Calculated properties

crystal & case & theory & remark & work of separation on the Ir side of the interface, with the Ir interfacial layer left behind [J/m²] \\
\hline
coincidence interface of Ir(111) with N-terminated WC-type TaN(0001) & lattices matched 16:13 by surface cells, in-plane rotation 13.9°, TaN lattice strained to fit by 2.7% and 2.7% & RPBE & not checked against measurements; an idealized interface & 3.92 \\